At the DFT-PBE level, orthorhombic LiSrAs (Pnma) shows a calculated minimum vertical gap between the valence and conduction bands of 1.12 eV.